Computed values

Sc2Cu2Sn (101) (P4/mbm), 6.2-Å-thick slab | PET-MAD-S 1.6 (machine-learned potential) | γ_surf: 1.53 J m⁻²
Sr2Zr3O8 (C2/m), Hf substituting for Zr (site 2 of 2), 1 in 6 | r2SCAN | lattice parameter along the a axis: 11.86 angstrom | lattice parameter b: 6.564 angstrom | length of lattice vector c: 5.491 angstrom | mean dopant–neighbour distance over the 6 closest atoms: 2.106 angstrom | relative change in mean atomic volume: -0.242 %
Zn3S2Te (Imm2), (100) surface, 9.9 Å film | Stillinger-Weber (force field) | γ_surf: 0.95 J m⁻²
NiAl3 (Pmmm) | r2SCAN | lattice parameter along the a axis: 2.766 angstrom | lattice parameter b: 3.601 angstrom | length of lattice vector c: 5.529 angstrom
BSi2P (I-42d) | LDA | volume: 15.0 A^3/atom
K2MgGeSe4 (100) (I-42m), 11.9-Å-thick slab | PBEsol | EA: 3.75 eV
BaMn3O6 (C2/m), N_{O} (site 6 of 7), 1 out of 24 | r2SCAN (remark: not the ground state) | lattice parameter along the a axis: 20.74 angstrom | lattice parameter b: 3.969 angstrom | length of lattice vector c: 5.654 angstrom | mean dopant–neighbour distance over the 4 closest atoms: 1.959 angstrom | relative change in mean atomic volume: -0.382 %
MgIrP (010) (P21/c), 5.2-Å-thick slab | r2SCAN | mean nearest-neighbor separation: 2.419 angstrom | separation of the film's two opposite outermost atomic planes: 3.905 angstrom | smallest interatomic separation: 2.243 angstrom